DFT results

DFT-PBEsol gives ZrBi$_3$LiNa$_2$S$_8$ (#12) an effective mass of electrons of 0.43 m_0.

PBEsol+SOC gives FeTlAg$_2$S$_4$ (#82) a DOS within ~0.2 eV of E$_F$ of 0.424 states/eV per atom, a highest spin magnetic moment among all atomic sites of 3.267 Bohr magnetons and a magnitude of the largest atomic orbital magnetic moment of 0.052 Bohr magnetons.

DFT-HSE06 gives BiGaPt$_2$Zr$_2$ (#122) (+2% isotropic strain within the (110) plane) a unit-cell edge length a of 6.350 angstrom, a c lattice constant of 12.89 angstrom, a calculated density of 10.89 g/cm^3, an average nearest-neighbour interatomic distance of 2.685 angstrom, a shortest center-to-vertex distance in the Zr coordination polyhedron of 2.648 angstrom and a largest Zr–ligand distance in the first coordination shell of 3.360 angstrom.

r2SCAN+rVV10 gives Hf3SSe2Te3 (P3m1) (+0.8% biaxial strain in the (0001) plane) a unit-cell edge length a of 3.861 angstrom, a c lattice constant of 19.32 angstrom, a calculated density of 7.378 g/cm^3, an average nearest-neighbour interatomic distance of 2.740 angstrom, a shortest center-to-vertex distance in the Hf coordination polyhedron of 2.555 angstrom and a largest Hf–ligand distance in the first coordination shell of 2.861 angstrom.